Calculations on an O atom (bonded to 3 Ga; to 4 Ga without the defect; 3.35 Å from the defect) at interstitial H (charge +1; as a hydroxyl; nearest metals Ga at 2.5 Å, Ga at 2.6 Å, Ga at 2.6 Å, Ga at 3.2 Å and Ga at 3.3 Å) in a-Ga$_2$O$_3$ with LAK on r2SCAN geometries (remark: such values missed their lab check; a learned potential made the glass) yield a C_Q(¹⁷O) of 3.23 MHz. With HSE06 on r2SCAN geometries, we obtain for an O atom (bonded to 4 In; 3.14 Å from the defect) at an O vacancy (charge +2; the missing O was bonded to 4 In; nearest metals In at 2.3 Å, In at 2.4 Å, In at 2.4 Å, In at 2.8 Å and In at 3.4 Å) in amorphous In-Ga-Zn oxide (In:Ga:Zn = 10:1:1) (remark: such values missed their lab check; a learned potential made the glass) a C_Q(¹⁷O) of -2.20 MHz. With HSE06 on r2SCAN geometries, we obtain for an O atom (bonded to 2 Ga and 1 Zn at 1.81 to 2.01 Å) in low-density amorphous structure of InGaZnO$_4$ at 5.53 grams per cubic centimetre (defect-free, melt-quenched sample 6) (remark: such values missed their lab check; a learned potential made the glass) a C_Q(¹⁷O) of 4.98 MHz. With HSE06 on r2SCAN geometries, we obtain for an O atom (bonded to 2 In and 2 Zn; 3.03 Å from the defect) at interstitial H (charge -1; as a hydroxyl; nearest metals In at 2.6 Å, In at 2.6 Å, In at 2.8 Å, Zn at 3.1 Å and In at 3.2 Å) in amorphous In-Ga-Zn oxide (In:Ga:Zn = 2:2:1) (remark: such values missed their lab check; a learned potential made the glass; metals trap two of the electrons, and in HSE06 such forms are almost never as stable as charge +1; includes a lasting rearrangement of the glass) a C_Q(¹⁷O) of 3.49 MHz. Calculations on an O atom (bonded to 3 In and 1 Ga at 1.84 to 2.41 Å) in a-In–Ga–Zn–O with cation ratio In:Ga:Zn = 1:3:2 (defect-free, melt-quenched sample 3) with r2SCAN (remark: such values missed their lab check; a learned potential made the glass) yield a C_Q(¹⁷O) of -2.62 MHz and an EFG tensor asymmetry of 0.76. Calculations on an O atom (bonded to 2 In and 2 Zn; 3.33 Å from the defect) at interstitial H (charge +1; as a hydroxyl; nearest metals Zn at 2.5 Å, Zn at 2.5 Å, Zn at 2.5 Å, Zn at 2.6 Å and Zn at 2.7 Å) in amorphous indium-zinc oxide (1:3 In:Zn) with LAK on r2SCAN geometries (remark: such values missed their lab check; a learned potential made the glass) yield a C_Q(¹⁷O) of 0.76 MHz. Calculations on an O atom (bonded to 1 Ga and 3 Zn at 1.88 to 2.11 Å) in amorphous gallium-zinc oxide (1:5 Ga:Zn) (defect-free, melt-quenched sample 2) with r2SCAN with semicore states (remark: such values missed their lab check; a learned potential made the glass) yield a C_Q(¹⁷O) of 2.33 MHz. Calculations on an O atom (bonded to 2 In and 2 Zn at 2.00 to 2.19 Å) in amorphous In-Ga-Zn oxide (In:Ga:Zn = 2:1:1) (defect-free, quenched sample 4) with LAK on r2SCAN geometries (remark: such values missed their lab check; a learned potential made the glass) yield a C_Q(¹⁷O) of 2.90 MHz. Calculations on an O atom (bonded to 2 In and 2 Ga; 4.00 Å from the defect) at interstitial H (charge -1; as a hydroxyl; nearest metals Ga at 2.3 Å, Ga at 2.4 Å, Ga at 2.5 Å, In at 2.5 Å and In at 2.8 Å) in a-In–Ga–Zn–O with cation ratio In:Ga:Zn = 2:3:1 with LAK on r2SCAN geometries (remark: such values missed their lab check; a learned potential made the glass; it may ionize in a larger cell; metals trap two of the electrons, and in HSE06 such forms are almost never as stable as charge +1) yield a C_Q(¹⁷O) of -2.15 MHz. Calculations on an O atom (bonded to 2 Ga and 1 Zn at 1.81 to 1.91 Å) in amorphous In-Ga-Zn oxide (In:Ga:Zn = 3:1:2) (defect-free, quenched sample 4) with LAK on r2SCAN geometries (remark: such values missed their lab check; a learned potential made the glass) yield a C_Q(¹⁷O) of 2.13 MHz. With r2SCAN, we obtain for an O atom (bonded to 1 In, 1 Ga and 1 Zn; 3.61 Å from the defect) at interstitial H (charge -1; as a hydroxyl; nearest metals Zn at 2.1 Å, In at 2.4 Å, Zn at 2.5 Å, Zn at 2.6 Å and Zn at 2.9 Å) in amorphous In-Ga-Zn oxide (In:Ga:Zn = 5:1:6) (remark: such values missed their lab check; a learned potential made the glass; the structure isn't a minimum in HSE06; it may ionize in a larger cell; metals trap two of the electrons, and in HSE06 such forms are almost never as stable as charge +1; includes a lasting rearrangement of the glass) a C_Q(¹⁷O) of 5.22 MHz and an EFG tensor asymmetry of 0.20. Calculations on an O atom (bonded to 1 In and 2 Ga; 2.39 Å from the defect) at interstitial H (charge -1; as H on metal; nearest metals In at 1.8 Å, Ga at 2.1 Å, In at 2.3 Å, Ga at 3.3 Å and In at 3.4 Å) in amorphous indium-gallium oxide (1:1 In:Ga) with LAK on r2SCAN geometries (remark: such values missed their lab check; a learned potential made the glass; usually not the lowest form at this charge) yield a C_Q(¹⁷O) of 5.21 MHz. Calculations on an O atom (bonded to 3 Ga; 3.83 Å from the defect) at an O vacancy (charge +2; the missing O was bonded to 2 Ga and 1 Zn; nearest metals Ga at 2.0 Å, Zn at 2.4 Å, Ga at 2.9 Å, Ga at 3.0 Å and Ga at 3.1 Å) in amorphous Ga-Zn oxide (Ga:Zn = 5:1) with r2SCAN (remark: such values missed their lab check; a learned potential made the glass; includes a lasting rearrangement of the glass) yield a C_Q(¹⁷O) of 5.90 MHz and an EFG tensor asymmetry of 0.05. Calculations on an O atom (bonded to 2 In and 1 Zn at 2.04 to 2.09 Å) in amorphous indium-zinc oxide (1:2 In:Zn) (defect-free, melt-quenched sample 1) with r2SCAN with semicore states (remark: such values missed their lab check; a learned potential made the glass) yield a C_Q(¹⁷O) of 4.60 MHz. Calculations on an O atom (bonded to 3 In; 2.74 Å from the defect) at an O vacancy holding one H (charge +1; as H on metal; the missing O was bonded to 3 In; nearest metals In at 1.8 Å, In at 2.1 Å, In at 3.5 Å, In at 3.6 Å and In at 3.6 Å) in amorphous indium-zinc oxide (2:1 In:Zn) with HSE06 on r2SCAN geometries (remark: such values missed their lab check; a learned potential made the glass; includes a lasting rearrangement of the glass) yield a C_Q(¹⁷O) of 5.67 MHz. With HSE06 on r2SCAN geometries, we obtain for an O atom (bonded to 1 In and 3 Zn; 3.14 Å from the defect) at interstitial H (charge -1; as H on metal; nearest metals Zn at 1.7 Å, Zn at 1.8 Å, In at 2.8 Å, Zn at 2.9 Å and Zn at 3.1 Å) in amorphous In-Zn oxide (In:Zn = 1:1) (remark: such values missed their lab check; a learned potential made the glass; usually not the lowest form at this charge) a C_Q(¹⁷O) of 1.73 MHz.